Calculated properties

According to RPBE//rev-vdW-DF2, H2 adsorbed on Ru(0001) precovered with 2.0 tmm per nm² (1.02 nm² cell, tmm: trimethylenemethane) (remark: the same calculation in rev-vdW-DF2 missed its lab check on clean surfaces) has an adsorption energy (negative if bound) of -0.19 eV.
At the r2SCAN+rVV10 level, the reaction O-MoOCl3* + NH3 → O-MoOCl2(NH2)* + HCl (co-reactant's ligand exchange; following O-H* + MoOCl4 → O-MoOCl3* + HCl; the grafted Mo is bonded to one O of the surface) on α-cristobalite SiO2(101) surface with a single-silanol density of 4.9 nm⁻² (1.63 nm² surface cell) shows a zero-point correction to the adsorption energy before reaction of 0.13 eV and a zero-point correction to the reaction energy (from the separated reactants to the separated products) of -0.10 eV.